Simulation summary

Zr(C2H5)F3* → ZrF3* + C2H5* on aluminum-terminated D0₂₃-phase ZrAl3(110) by r2SCAN+rVV10//rev-vdW-DF2 (remark: the same calculation in rev-vdW-DF2 missed its lab check) => activation barrier from the adsorbed reactant 1.01 eV
decomposition Mo((CH3)3CN)2(N(CH3)2)2(a) → Mo((CH3)3CN)2(N(CH3)2)(a) + N(CH3)2(a) on pre-covered Mo(110), 4.6 CO nm⁻², cell cross-section 1.75 nm^2 by r2SCAN+rVV10//rev-vdW-DF2 (remark: the same calculation in rev-vdW-DF2 missed its lab check on clean surfaces' barriers) => activation barrier from the adsorbed reactant 0.73 eV, energy of the transition state less that on the clean surface, both relative to the gas 0.17 eV
CH3CH2I* → CH3CHI* + H* on Ru(0001) precovered with 1.3 cod nm⁻², 1.59 nm² cell, cod: 1,5-cyclooctadiene by RPBE//rev-vdW-DF2 (remark: a lower path, on which other bonds change too, may exist; a reactant or product has no intact minimum; further bonds break past the saddle) => activation barrier from the adsorbed reactant 0.99 eV
reaction Ir(MeCp)(cod)* → Ir(MeCp)* + cod* on Ir(111) precovered with 3.7 NH per nm², 1.61 nm² cell, cod: 1,5-cyclooctadiene by optB88-vdW//rev-vdW-DF2 (remark: the same calculation in rev-vdW-DF2 missed its lab check on clean surfaces' barriers; the layer has a lower arrangement that the search missed; the layer rearranges into a higher form than its reference, and a lower one may exist; the search may have missed a lower arrangement of the layer; the path may rise further; only an estimate, as no saddle converged) => activation barrier from the adsorbed reactant 2.53 eV, energy of the transition state relative to the gas-phase reactant 1.26 eV
MoCl4* dissociation into MoCl3* and Cl* on the Si-terminated (112) surface of tetragonal MoSi2 with 5.6 preadsorbed I atoms per nm², cell cross-section 1.24 nm^2 by RPBE//rev-vdW-DF2 (remark: the surface itself rearranges; the layer rearranges into a higher form than its reference, and a lower one may exist; the barrier may be too high, as the path starts above the reactants' lowest state; the saddle has no imaginary mode on a rigid slab; the search may have missed a lower arrangement of the layer; the reactant is unbound in this method, so this means little) => activation barrier from the adsorbed reactant 0.91 eV
reaction Ti(CH3)Cl3* → Ti(CH2)Cl3* + H* on Al-terminated γ-TiAl(110) precovered with 8.8 CH3 per nm², cell cross-section 1.37 nm^2 by RPBE//rev-vdW-DF2 (remark: the surface itself rearranges; the layer has a lower arrangement that the search missed; the search may have missed a lower arrangement of the layer; may include a further rebuilding of the surface; the layer is metastable; only an estimate, as no saddle converged; the reactant is unbound in this method, so this means little) => activation barrier from the adsorbed reactant 1.29 eV
the reaction NH* → H* + N* on Rh(211) precovered with 9.4 NH per nm², 1.07 nm² cell by r2SCAN+rVV10//rev-vdW-DF2 (remark: the same calculation in rev-vdW-DF2 missed its lab check on clean surfaces' barriers; the slab's lower magnetic state isn't used) => activation barrier from the adsorbed reactant 0.72 eV, energy of the transition state less that on the clean surface, both relative to the gas 0.99 eV
CH3C(CH3)CH3* dissociation into CH3C(CH2)CH3* and H* on the Si-terminated (112) surface of tetragonal WSi2 with 7.2 preadsorbed N atoms per nm², cell cross-section 1.24 nm^2 by r2SCAN+rVV10//rev-vdW-DF2 (remark: the same calculation in rev-vdW-DF2 missed its lab check on clean surfaces' barriers; the surface itself rearranges) => activation barrier from the adsorbed reactant 1.86 eV, reverse activation barrier from the separately adsorbed products 1.50 eV, energy of the transition state less that on the clean surface, both relative to the gas -0.02 eV
CH3C(CH3)NH* → CH3C(CH3)N* + H* on the Al-terminated Ni2Al3(10-11) surface by rev-vdW-DF2 (remark: this method missed its lab check; the surface itself rearranges) => activation barrier from the adsorbed reactant 1.54 eV, energy of the transition state relative to the gas-phase reactant -0.76 eV
the reaction Al(N(CH3)2)2(Cp)* → Al(N(CH3)2)2* + (Cp)* on Al/Rh-terminated RhAl(110) by RPBE//rev-vdW-DF2 (remark: an adsorbate's ring lies on the surface, and has nearly left its metal; an earlier saddle may be higher; the top lies below the separated reactants or products) => activation barrier from the adsorbed reactant -0.42 eV
the reaction SiF* → F* + Si* on Si-terminated ZrSi2(021) (axes c < a < b) by r2SCAN+rVV10//rev-vdW-DF2 (remark: the same calculation in rev-vdW-DF2 missed its lab check) => activation barrier from the adsorbed reactant 1.29 eV
decomposition of Si3H8* to SiH3SiH2* + SiH3* on C54-structured TiSi2(111) with Si termination and a precoverage of 10.3 CH3/nm², cell cross-section 1.36 nm^2 by rev-vdW-DF2 (remark: this method missed its lab check on clean surfaces' barriers; the surface itself rearranges; it may split as it lands; the layer has a lower arrangement that the search missed; may include a further rebuilding of the surface; only an estimate, as no saddle converged) => activation barrier from the adsorbed reactant 3.00 eV
the reaction Ta(CH3)3Cl2* → Ta(CH3)2Cl2* + CH3* on Al-terminated Al3Ta(110) precovered with 17.2 Al per nm², 1.4 nm² cell by optB88-vdW//rev-vdW-DF2 (remark: the same calculation in rev-vdW-DF2 missed its lab check on clean surfaces' barriers; DFT didn't follow the whole path) => activation barrier from the adsorbed reactant 0.68 eV, energy of the transition state relative to the gas-phase reactant 0.07 eV
reaction SiHCl3* → SiCl3* + H* on Si-terminated MnP-type RhSi(011) (axes b < a < c) precovered with 3.8 CH2CHCH2 per nm², cell cross-section 1.58 nm^2 by optB88-vdW//rev-vdW-DF2 (remark: the same calculation in rev-vdW-DF2 missed its lab check on clean surfaces' barriers; the layer has a lower arrangement that the search missed; the layer rearranges into a higher form than its reference, and a lower one may exist; further bonds break past the saddle) => activation barrier from the adsorbed reactant 0.37 eV
the reaction Hf(NH2)(HI)I3* → Hf(NH2)I3* + HI* on Hf/N-terminated HfN(100) by rev-vdW-DF2 (remark: this method missed its lab check; freeing the products takes more than this barrier; only an estimate, as no saddle converged; a reactant or product has no intact minimum) => activation barrier from the adsorbed reactant 0.14 eV
the reaction Ti(C6H6)2* → Ti(cyclo[CCHCHCHCHCH])(C6H6)* + H* on N/Ti-terminated TiN(100) by r2SCAN+rVV10//rev-vdW-DF2 (remark: the same calculation in rev-vdW-DF2 missed its lab check; the barrier may be too low, as DFT didn't follow the whole path) => activation barrier from the adsorbed reactant 0.95 eV, energy of the transition state relative to the gas-phase reactant -0.20 eV
detachment of the CCHCHCHCH ring from Pt(cyclo[CCHCHCHCH])(CH3)3* on Pt(111), with the ring and Pt(CH3)3 both remaining adsorbed by r2SCAN+rVV10//rev-vdW-DF2 (remark: the same calculation in rev-vdW-DF2 missed its lab check; an adsorbate's ring lies on the surface, and has nearly left its metal; a pose with a barely broken bond is lower; the saddle has no imaginary mode on a rigid slab) => activation barrier from the adsorbed reactant 0.39 eV
the reaction Mo(NH2)(PF3)4* → Mo(PF3)4* + NH2* on Mo/N-terminated β-Mo2N(001) by optB88-vdW//rev-vdW-DF2 (remark: the same calculation in rev-vdW-DF2 missed its lab check; only an estimate, as no saddle converged) => activation barrier from the adsorbed reactant 1.02 eV
reaction Ni(tmeda)Cl2* → Ni(CH3N(CH2)CH2CH2N(CH3)CH3)Cl2* + H* on Ni/Si-terminated NiSi(111) precovered with 5.2 Cl per nm², 1.54 nm² cell, tmeda: tetramethylethylenediamine by r2SCAN+rVV10//rev-vdW-DF2 (remark: the same calculation in rev-vdW-DF2 missed its lab check on clean surfaces' barriers; the layer rearranges into a higher form than its reference, and a lower one may exist; the search may have missed a lower arrangement of the layer; may be bound too weakly, as this method favours another spin) => activation barrier from the adsorbed reactant 2.05 eV, energy of the transition state relative to the gas-phase reactant 1.19 eV
elementary step Si3H8* → SiH3SiH2SiH2* + H* on the Si termination of CoSi2(111) at 9.0 nm⁻² Cl precoverage, cell cross-section 1.12 nm^2 by RPBE//rev-vdW-DF2 (remark: the surface itself rearranges; the layer rearranges into a higher form than its reference, and a lower one may exist; may include a further rebuilding of the surface; a lower path may have been missed; the reactant is unbound in this method, so this means little) => activation barrier from the adsorbed reactant 3.01 eV
the reaction Si2Cl6* → SiCl2SiCl3* + Cl* on Si-terminated TaSi2(10-12) precovered with 2.6 N(CH3)2 per nm², 1.53 nm² cell by RPBE//rev-vdW-DF2 (remark: the reactant is unbound in this method, so this means little) => activation barrier from the adsorbed reactant 1.34 eV
RuCl2(CO)3* dissociation to RuCl(CO)3* + Cl* on the Ru/Si termination of CsCl-type RuSi(110), Cl-precovered at 5.1 nm⁻², cell cross-section 0.97 nm^2 by r2SCAN+rVV10//rev-vdW-DF2 (remark: the same calculation in rev-vdW-DF2 missed its lab check on clean surfaces' barriers; the surface itself rearranges; an adsorbed state may be short-lived; the layer rearranges into a higher form than its reference, and a lower one may exist) => activation barrier from the adsorbed reactant 0.16 eV
reaction NiCp(NO)* → Ni(Cp)* + NO* on Si-terminated NiSi2(111) precovered with 5.2 I per nm², cell cross-section 1.15 nm^2 by RPBE//rev-vdW-DF2 (remark: an adsorbed state may be short-lived; the reactant is unbound in this method, so this means little) => activation barrier from the adsorbed reactant 0.42 eV
reaction AlH2(iPr-amd)* → AlH(iPr-amd)* + H* on Al/Cu-terminated θ-CuAl2(101), iPr-amd: N,N'-diisopropylacetamidinate by rev-vdW-DF2 (remark: this method missed its lab check) => activation barrier from the adsorbed reactant 0.23 eV, energy of the transition state relative to the gas-phase reactant -1.14 eV
reaction cyclo[CCCCCHCH]* → CCCHCHCC* on Si/Ti-terminated Ti5Si3(0001) by rev-vdW-DF2 (remark: this method missed its lab check; the program warned about an electronic state) => activation barrier from the adsorbed reactant 1.10 eV
surface step CHCHCHCHCHCCHCH* → CHCHCCHCH* + CHCHCH* on aluminum/copper-terminated η2-CuAl(001), cell axes b < c < a by optB88-vdW//rev-vdW-DF2 (remark: the same calculation in rev-vdW-DF2 missed its lab check; the surface itself rearranges) => activation barrier from the adsorbed reactant 1.14 eV
splitting of C2H4* into 2 CH2* on the silicon-terminated (210) plane of HfSi (b the shortest axis, a the longest) by RPBE//rev-vdW-DF2 => activation barrier from the adsorbed reactant 1.59 eV, energy of the transition state relative to the gas-phase reactant 1.32 eV
reaction Al(EtCp)(CH3)2* → Al(CH3)2* + (EtCp)* on Al/Co-terminated CoAl(110) by RPBE//rev-vdW-DF2 (remark: an adsorbate's ring lies on the surface, and has nearly left its metal; may include the slab's own magnetism; only an estimate, as no saddle converged; the top lies below the separated reactants or products) => activation barrier from the adsorbed reactant -0.11 eV
Si3H8* → SiH3SiHSiH3* + H* over Ni-terminated δ-Ni2Si(100) (axes b < a < c) in the presence of 13.4 Si per nm², cell cross-section 1.05 nm^2 by RPBE//rev-vdW-DF2 (remark: the reactant is unbound in this method, so this means little) => activation barrier from the adsorbed reactant 0.50 eV
the reaction SiH3Cl* → SiH2Cl* + H* on Co/Si-terminated CoSi(100) precovered with 1.3 iPr-amd per nm², 1.56 nm² cell, iPr-amd: N,N'-diisopropylacetamidinate by rev-vdW-DF2 (remark: this method missed its lab check on clean surfaces' barriers; it may split as it lands) => activation barrier from the adsorbed reactant 0.29 eV
reaction Ru(acac)3* → Ru(acac)2* + acac* on Al-terminated RuAl(100) precovered with 22.3 Ru per nm², 1.61 nm² cell, acac: acetylacetonate by RPBE//rev-vdW-DF2 (remark: the barrier may be too high, as the path starts above the reactants' lowest state; the search may have missed a lower arrangement of the layer; only an estimate, as no saddle converged) => activation barrier from the adsorbed reactant 0.02 eV, energy of the transition state relative to the gas-phase reactant -3.03 eV
elementary step Ta(N(CH3)2)5(NH3)(ads) → Ta(N(CH3)2)5(NH2)(ads) + H(ads) on N-terminated ε-TaN(10-11) by rev-vdW-DF2 (remark: this method missed its lab check; further bonds break past the saddle) => activation barrier from the adsorbed reactant 0.89 eV